DFT (PBEsol) run on ordered Hf0.25Zr0.5Ti0.25Si (space group Pm) finished: lattice constant a = 5.195 Å, lattice constant b = 3.735 Å, lattice constant c = 6.811 Å, density = 6.549 g/cm³, mean distance to the nearest neighbour = 2.555 Å, β of the conventional cell = 90.50 °
rev-vdW-DF2 run on Ge2SSe (space group P21/m), +1.5% shear strain between [100] and [010] finished: mean distance to the nearest neighbour = 2.493 Å, shortest distance from Se to its first shell of neighbours = 2.574 Å, longest distance from Se to its first shell of neighbours = 2.597 Å
HSE06@PBE run on ordered Mg0.5Cd0.5SnO3 (space group R3), (0001)-plane biaxial strain: +2%, cell clamped out of plane finished: calculated smallest direct gap = 2.932 eV
DFT (LDA) run on 3C-SiC (space group F-43m), +2.4% uniaxial strain along [001], other dimensions held finished: calculated smallest direct gap = 4.457 eV; vs measured: unstrained SiC (3C, F-43m): smallest direct gap = 5.8 eV (X5v-X1c critical point transition, assigned with band calculation, reflectivity)
PET-OMat-S (machine-learned potential) run on CuIrAl (space group Pmmm) finished: bulk modulus = 147 GPa
HSE06@PBE run on RbGaF4 (space group I-4m2) finished: calculated band gap = 7.62 eV
DFT (LDA) run on scheelite-type TlTcO4 finished: energy of formation = -1.69 eV/atom
DFT (PBE) run on InTe (space group Fm-3m), at 4 GPa finished: density of states within about 0.2 eV of the Fermi level = 0.449 states/eV per atom